Simulation summary

| Crystal | Space group | Method | Position of the strongest infrared absorption band [cm-1] | Absolute infrared intensity of the most intense band [km/mol] | Total infrared absorption intensity [km/mol] | Highest longitudinal-optic (LO) polar mode frequency [cm-1] |
|---|---|---|---|---|---|---|
| tetragonal hafnium zirconate | I41md | r²SCAN | 264 | 2415 | 8411 | 738 |
| orthorhombic BiMn2O6P | Pnma | r2SCAN+U and HSE06 | 961 | 1157 | 7084 | 1120 |
| AgBiOF2 | Cmcm | r²SCAN | 122 | 602 | 2191 | 511 |
| monoclinic MoAgO3F | P21/m | r²SCAN | 539 | 2051 | 5268 | 1012 |
| monoclinic dilithium tartrate | Cc | r2SCAN+rVV10 and r2SCAN | 3101 | 2626 | 11294 | 3181 |
| orthorhombic CdMgO2 | Pmmn | r²SCAN | 385 | 532 | 2524 | 623 |
| rhombohedral AlBiO3 | R3m | r²SCAN | 127 | 1259 | 5006 | 694 |
| α-Hf2O(PO4)2 | C2/m | r²SCAN | 1034 | 2084 | 13643 | 1264 |
| hexagonal Hg4OF6 | P63mc | r²SCAN | 378 | 594 | 3163 | 520 |
| rhombohedral In3MnO6 | R-3 | r2SCAN+U and HSE06 | 349 | 1030 | 7246 | 663 |
| tetragonal GaFeNiO4 | P4122 | r2SCAN+U and HSE06 | 391 | 1291 | 4840 | 716 |
| Fe3Al2Si3 | P-1 | r²SCAN | 353 | 1596 | 11225 | 522 |
| orthorhombic CrBiO4 | Cmcm | r2SCAN+U and HSE06 | 846 | 2193 | 6739 | 987 |
| cubic SnHfBa2O6 | Fm-3m | r²SCAN | 580 | 3222 | 9521 | 698 |
| NiNb2O6 | P321 | r2SCAN+U and HSE06 | 294 | 2522 | 15396 | 870 |
| Fe(SeO3)F | P21/c | r2SCAN+U and HSE06 | 580 | 1104 | 4735 | 862 |